According to r2SCAN, Ti<sub>2</sub>Mn<sub>2</sub>FeSb (P-3m1, #164) has a ΔE<sub>f</sub> of -0.19 eV atom⁻¹.
According to r2SCAN, NaClF<sub>2</sub> (R-3m, #166) has a ΔE<sub>f</sub> of -1.74 eV atom⁻¹.
At the r2SCAN level, Ga<sub>2</sub>IrO<sub>5</sub> (C2/c, #15) shows a ΔE<sub>f</sub> of -1.57 eV atom⁻¹.
At the r2SCAN+rVV10 level, InMoO<sub>6</sub> (P-1, #2) shows a ΔE<sub>f</sub> of -1.61 eV atom⁻¹.
According to r2SCAN, FeInTeO<sub>6</sub> (P-42<sub>1</sub>m, #113) has a ΔE<sub>f</sub> of -1.48 eV atom⁻¹.
According to r2SCAN+U, Ni<sub>2</sub>Rh<sub>2</sub>O<sub>5</sub> (Pnma, #62) has a ΔE<sub>f</sub> of -0.98 eV atom⁻¹.
According to r2SCAN, Ca<sub>2</sub>(C<sub>2</sub>O<sub>4</sub>)(O<sub>2</sub>) (C2/m, #12) has a ΔE<sub>f</sub> of -1.96 eV atom⁻¹. Experimentally, CaCO3 (R-3c) has a formation enthalpy of -1207.6 kJ/mol (298 K).
At the r2SCAN level, K<sub>2</sub>Ba<sub>2</sub>GaGe<sub>2</sub> (Cmcm, #63) shows a ΔE<sub>f</sub> of -0.44 eV atom⁻¹.